Simulation summary

1. MgS2O6·6H2O (P-1): r2SCAN+rVV10 average partial charge on magnesium by Bader partitioning 1.78 e, average partial charge on hydrogen by Bader partitioning 0.64 e, average partial charge on sulfur by Bader partitioning 3.31 e, average partial charge on oxygen by Bader partitioning -1.34 e
2. Nb4Ba3O12 (Im-3m, #229): r²SCAN average partial charge on barium by Bader partitioning 1.57 e, average partial charge on niobium by Bader partitioning 2.68 e, average partial charge on oxygen by Bader partitioning -1.29 e
3. CaV(PO4)2 (C2/m): r2SCAN+U average partial charge on calcium by Bader partitioning 1.70 e, average partial charge on vanadium by Bader partitioning 2.32 e, average partial charge on phosphorus by Bader partitioning 3.88 e, average partial charge on oxygen by Bader partitioning -1.47 e
4. Sn6Co3Fe2Mn (P2/m, #10): r²SCAN average partial charge on manganese by Bader partitioning 0.33 e, average partial charge on iron by Bader partitioning 0.07 e, average partial charge on cobalt by Bader partitioning -0.26 e, average partial charge on tin by Bader partitioning 0.05 e
5. Sn6PtNi2 (P-31m, #162): r²SCAN average partial charge on nickel by Bader partitioning -0.62 e, average partial charge on platinum by Bader partitioning -1.17 e, average partial charge on tin by Bader partitioning 0.40 e
6. HfMgY2 (P4/mmm, #123): r²SCAN average partial charge on yttrium by Bader partitioning 0.99 e, average partial charge on magnesium by Bader partitioning -0.63 e, average partial charge on hafnium by Bader partitioning -1.34 e
7. Zr2YCa3N6 (C2/m, #12): r²SCAN average partial charge on calcium by Bader partitioning 1.44 e, average partial charge on yttrium by Bader partitioning 1.98 e, average partial charge on zirconium by Bader partitioning 2.30 e, average partial charge on nitrogen by Bader partitioning -1.82 e
8. InSe2O5F (C2221, #20): r²SCAN average partial charge on indium by Bader partitioning 2.13 e, average partial charge on selenium by Bader partitioning 2.14 e, average partial charge on oxygen by Bader partitioning -1.13 e, average partial charge on fluorine by Bader partitioning -0.77 e